{"compound": "ZrNbCN", "space_group": "Pmma", "system": "+0.5% biaxial strain in the (001) plane", "method": "DFT-PBEsol", "density of states within about 0.2 eV of the Fermi energy [states/eV per atom]": 0.244, "E(ε) − E(0) [meV per atom]": 1.068, "mean in-plane normal stress in the tension-positive convention [GPa]": 3.139}
{"compound": "RuNb", "space_group": "No. 129", "method": "DFT-r2SCAN", "density of states within about 0.2 eV of the Fermi energy [states/eV per atom]": 0.909, "Voigt–Reuss–Hill shear modulus [GPa]": 83.06, "Hill-averaged Young's modulus [GPa]": 221.7, "elastic constant C11 [GPa]": 342.8, "elastic constant C12 [GPa]": 183.0, "elastic constant C13 [GPa]": 160.9}
{"compound": "δ′-Ti2N", "space_group": "No. 141", "system": "uniaxial strain ∥ [001]: +1.2%", "method": "DFT (LDA)", "density of states within about 0.2 eV of the Fermi energy [states/eV per atom]": 0.424}
{"compound": "HfGe2", "space_group": "No. 139", "method": "DFT-HSE06", "density of states within about 0.2 eV of the Fermi energy [states/eV per atom]": 0.533, "average Fermi velocity [10⁵ m/s]": 7.247}
{"compound": "VS", "space_group": "Pnma", "system": "+1.6% uniaxial strain along [100], other dimensions held", "method": "SCAN+rVV10", "density of states within about 0.2 eV of the Fermi energy [states/eV per atom]": 0.892}
{"compound": "V3TiC3", "space_group": "No. 160", "system": "biaxial ε∥ = +3%, (0001) plane", "method": "DFT-r2SCAN", "density of states within about 0.2 eV of the Fermi energy [states/eV per atom]": 0.655, "E(ε) − E(0) [meV per atom]": 22.48, "mean in-plane normal stress in the tension-positive convention [GPa]": 11.64}
{"compound": "BiIn2Au2", "space_group": "No. 164", "method": "rMS-RPBEl", "remark": "doubtful: the k-mesh, or the interpolation on it, may be too coarse", "density of states within about 0.2 eV of the Fermi energy [states/eV per atom]": 0.400}
{"compound": "DyCoAl2", "space_group": "Cmcm", "method": "DFT-PBEsol", "density of states within about 0.2 eV of the Fermi energy [states/eV per atom]": 2.224, "spin polarisation in the vicinity of the Fermi level [%]": -73.48, "highest spin moment of any atom [μ_B]": 4.729}
{"compound": "GaAuPdBa", "space_group": "No. 160", "method": "DFT-HSE06", "density of states within about 0.2 eV of the Fermi energy [states/eV per atom]": 0.427, "average Fermi velocity [10⁵ m/s]": 7.171, "Voigt–Reuss–Hill shear modulus [GPa]": 19.75, "Hill-averaged Young's modulus [GPa]": 52.97, "elastic constant C11 [GPa]": 99.06, "elastic constant C12 [GPa]": 52.82}
{"compound": "CoGaAl2", "space_group": "Cmcm", "method": "DFT-PBEsol", "density of states within about 0.2 eV of the Fermi energy [states/eV per atom]": 0.380, "Voigt–Reuss–Hill shear modulus [GPa]": 58.04, "Hill-averaged Young's modulus [GPa]": 149.5, "isotropic Poisson ratio (VRH)": 0.288, "vL (polycrystal) [km s⁻¹]": 5.969, "polycrystalline transverse sound velocity [km s⁻¹]": 3.256}
{"compound": "SnCu2GeO6", "space_group": "No. 25", "system": "(001) in-plane biaxial strain of -1.5%, no out-of-plane cell relaxation", "method": "rev-vdW-DF2", "density of states within about 0.2 eV of the Fermi energy [states/eV per atom]": 0.479, "E(ε) − E(0) [meV per atom]": 4.343, "mean in-plane normal stress in the tension-positive convention [GPa]": -3.348}
{"compound": "WNi4", "space_group": "I4/m", "method": "DFT-r2SCAN", "density of states within about 0.2 eV of the Fermi energy [states/eV per atom]": 0.876}